Computed values

* PdPtSe₂(001) (P4₂/m, no. 84): DFT (r2SCAN) vacuum work function 5.1 eV